Calculated properties

NbWAl$_6$ [P4/mmm], at a pressure of 16 GPa / WC / near-Fermi-level density of states (DOS, window half-width ≈ 0.2 eV) 0.412 states/eV per atom
β-PtTi / r²SCAN / near-Fermi-level density of states (DOS, window half-width ≈ 0.2 eV) 1.338 states/eV per atom / avg. Fermi velocity v$_F$ 4.021 10⁵ m/s / C$_{11}$ 169.3 GPa / C$_{12}$ 217.9 GPa / C$_{44}$ 49.18 GPa
ThCr2Si2-type PrCo2Si2, +0.8% biaxial strain in the (001) plane / PBE / near-Fermi-level density of states (DOS, window half-width ≈ 0.2 eV) 1.438 states/eV per atom / maximum local spin moment 1.852 Bohr magnetons / direction-averaged in-plane stress σ$_{ip}$ (positive for tension) 0.162 GPa
RuMoCN [P$\bar{6}$m2], at a pressure of 6 GPa / r²SCAN / near-Fermi-level density of states (DOS, window half-width ≈ 0.2 eV) 0.659 states/eV per atom
LaInSb [I41md] / PBE / near-Fermi-level density of states (DOS, window half-width ≈ 0.2 eV) 0.443 states/eV per atom
ordered Mg$_{0.5}$Cd$_{0.5}$Ag [Fm$\bar{3}$m] / r²SCAN / near-Fermi-level density of states (DOS, window half-width ≈ 0.2 eV) 0.254 states/eV per atom / avg. Fermi velocity v$_F$ 14.29 10⁵ m/s
CoFe [P3m1] / PBE / near-Fermi-level density of states (DOS, window half-width ≈ 0.2 eV) 1.284 states/eV per atom / spin polarization ratio near the Fermi energy -8.63 % / maximum local spin moment 2.332 Bohr magnetons; vs experimental value: CoFe (Pm-3m): ordered moment 2.9 μB (for Fe, ordered alloy, neutron diffraction and magnetometer)
SnSi6C3 [Cm], +1.8% shear strain between [100] and [010] / r²SCAN / near-Fermi-level density of states (DOS, window half-width ≈ 0.2 eV) 0.195 states/eV per atom / elastic strain energy 0.924 meV per atom / shear stress 1.178 GPa
TaNb$_2$C$_3$ [P$\bar{3}$m1] / LDA / near-Fermi-level density of states (DOS, window half-width ≈ 0.2 eV) 0.342 states/eV per atom
BaCaNb$_2$O$_6$ [Amm2], in the BaCaTi$_2$O$_6$ lattice / PBE (remark: doubtful) / near-Fermi-level density of states (DOS, window half-width ≈ 0.2 eV) 0.227 states/eV per atom
WMoN [R3m], at 1.5 GPa / PBE / near-Fermi-level density of states (DOS, window half-width ≈ 0.2 eV) 0.546 states/eV per atom / avg. Fermi velocity v$_F$ 4.020 10⁵ m/s
CaCu5-type SrCu5 [P6/mmm], +1.5% biaxial strain in the (0001) plane / AM05 / near-Fermi-level density of states (DOS, window half-width ≈ 0.2 eV) 0.466 states/eV per atom / elastic strain energy 2.660 meV per atom / direction-averaged in-plane stress σ$_{ip}$ (positive for tension) 1.969 GPa
ZrTiC [R3m] / SCAN / near-Fermi-level density of states (DOS, window half-width ≈ 0.2 eV) 0.571 states/eV per atom / avg. Fermi velocity v$_F$ 3.278 10⁵ m/s
Mn$_2$CoAgSb$_2$ [R3m], [11$\bar{2}$0] axis strained uniaxially by -1% / PBE / near-Fermi-level density of states (DOS, window half-width ≈ 0.2 eV) 0.339 states/eV per atom / spin polarization ratio near the Fermi energy 70.22 % / maximum local spin moment 3.840 Bohr magnetons / elastic strain energy 0.417 meV per atom / applied uniaxial stress (σ > 0 for tension) -0.706 GPa
elemental ruthenium [Fm$\bar{3}$m] / SCAN / near-Fermi-level density of states (DOS, window half-width ≈ 0.2 eV) 0.966 states/eV per atom / avg. Fermi velocity v$_F$ 7.385 10⁵ m/s / G$_{VRH}$ 207.7 GPa / Young's modulus (Voigt–Reuss–Hill average) 517.1 GPa / C$_{11}$ 519.5 GPa / C$_{12}$ 246.8 GPa; vs experimental value: Ru (P63/mmc): shear modulus 175 GPa (298 K); Ru (hcp, P63/mmc): Young's modulus 431.49 GPa
FeNi [Pm$\bar{3}$m] / PBEsol / near-Fermi-level density of states (DOS, window half-width ≈ 0.2 eV) 1.593 states/eV per atom / avg. Fermi velocity v$_F$ 2.619 10⁵ m/s / spin polarization ratio near the Fermi energy -78.77 % / maximum local spin moment 2.715 Bohr magnetons; vs experimental value: Fe0.5Ni0.5 (alloy, Fm-3m): ordered moment 2.6 μB (for Fe, neutron diffraction and magnetometry)
In$_2$NP [P3m1] / r²SCAN / near-Fermi-level density of states (DOS, window half-width ≈ 0.2 eV) 0.097 states/eV per atom
TiCoNiSi6 [P3m1], +2% uniaxial strain along [11-20] / PBE / near-Fermi-level density of states (DOS, window half-width ≈ 0.2 eV) 0.268 states/eV per atom / elastic strain energy 2.344 meV per atom / applied uniaxial stress (σ > 0 for tension) 2.994 GPa
lanthanum aluminum germanide [I4$_1$md], [110] axis strained uniaxially by +0.75% / RPBE+D3 / near-Fermi-level density of states (DOS, window half-width ≈ 0.2 eV) 0.244 states/eV per atom
ordered Cu$_2$P$_{0.5}$As$_{0.5}$ [P4mm] / PBEsol / near-Fermi-level density of states (DOS, window half-width ≈ 0.2 eV) 0.324 states/eV per atom
La2CoZrO6 [P4/mmm] / PBE / near-Fermi-level density of states (DOS, window half-width ≈ 0.2 eV) 0.110 states/eV per atom / spin polarization ratio near the Fermi energy 36.40 % / maximum local spin moment 0.936 Bohr magnetons
SbNbCl8 [C2/m], at 0.5 GPa / PBE+D3(BJ) / near-Fermi-level density of states (DOS, window half-width ≈ 0.2 eV) 0.297 states/eV per atom
BaCd$_4$La [F$\bar{4}$3m], uniaxial ε_[001] = +1.5%, ε$_⊥$ = 0 / PBEsol / near-Fermi-level density of states (DOS, window half-width ≈ 0.2 eV) 0.694 states/eV per atom / elastic strain energy 1.012 meV per atom / applied uniaxial stress (σ > 0 for tension) 1.116 GPa
HfRhGe [P$\bar{6}$2m] / PBE / near-Fermi-level density of states (DOS, window half-width ≈ 0.2 eV) 0.640 states/eV per atom
WMnO4 [Cmmm], on the lattice of CrMnO4 / PBE / near-Fermi-level density of states (DOS, window half-width ≈ 0.2 eV) 0.536 states/eV per atom / spin polarization ratio near the Fermi energy -46.34 % / maximum local spin moment 2.283 Bohr magnetons; vs experimental value: unstrained WMnO4 (P2/c): ordered moment 4.42 μB (for Mn)
Sr$_2$Zn$_4$TlIn [R$\bar{3}$m] / PBE+D3 / near-Fermi-level density of states (DOS, window half-width ≈ 0.2 eV) 0.372 states/eV per atom / G$_{VRH}$ 14.32 GPa / Young's modulus (Voigt–Reuss–Hill average) 37.86 GPa / C$_{11}$ 54.28 GPa / C$_{12}$ 25.05 GPa / C$_{13}$ 26.31 GPa
Hf$_2$Ti$_2$VN$_5$ [C2/m] / PBEsol / near-Fermi-level density of states (DOS, window half-width ≈ 0.2 eV) 0.394 states/eV per atom
Ti$_7$Nb$_2$ [P$\bar{6}$m2], [0001] axis strained uniaxially by -0.8% / PBE / near-Fermi-level density of states (DOS, window half-width ≈ 0.2 eV) 1.304 states/eV per atom / elastic strain energy 0.968 meV per atom / applied uniaxial stress (σ > 0 for tension) -1.643 GPa
LaPt$_5$ [P6/mmm], +1.8% shear, axes [1$\bar{1}$00] and [11$\bar{2}$0] / PBE (remark: doubtful) / near-Fermi-level density of states (DOS, window half-width ≈ 0.2 eV) 0.745 states/eV per atom
antiperovskite Ti$_3$TlC / PBEsol / near-Fermi-level density of states (DOS, window half-width ≈ 0.2 eV) 0.804 states/eV per atom
GeSiCSn [Pmn2$_1$] / LDA / near-Fermi-level density of states (DOS, window half-width ≈ 0.2 eV) 0.279 states/eV per atom
IrNiSi$_2$ [P4mm] / LDA / near-Fermi-level density of states (DOS, window half-width ≈ 0.2 eV) 0.402 states/eV per atom / avg. Fermi velocity v$_F$ 4.363 10⁵ m/s